Computed values

According to HSE06, Hf2ZrTiO8 in Cmm2 has a calculated bandgap energy of 4.23 eV.
According to r2SCAN, MoAlO₄ in Cmmm, #65 has a calculated bandgap energy of 0.00 eV.
At the PBEsol level, half-Heusler TiPtSn in F-43m shows a calculated bandgap energy of 0.81 eV.
According to HSE06, CsOsF₆ (cesium hexafluoroosmate(V)) in R-3, #148 (uniaxially strained by +3% along [1-100]) has a calculated bandgap energy of 3.70 eV.